crystal & space group & system & theory & remark & pair binding energy for (In$_{\mathrm{Hf}}$-Sn$_{\mathrm{Hf}}$) (q = +1) from In$_{\mathrm{Hf}}$ (q = +1) + Sn$_{\mathrm{Hf}}$ (q = 0) (positive means attraction) [eV] \\
\hline
monoclinic HfO2 & P21/c & In on Hf's site next to Sn on Hf's site & PBE0 & the host may rearrange around In_Hf–Sn_Hf(+1); the host may rearrange around In_Hf(+1) & 0.03 \\